cobalt (Fm-3m), In impurity on the (111) surface, unreconstructed, with the B step (close-packed, with a triangular microfacet), on the vicinal (332) surface with terraces 11.3 Å wide, one In per 7.3 Å of step, with In in place of a top-layer Co atom in the terrace's middle | RPBE on rescaled PBEsol geometries | In site moment, m(In) 0.1 μB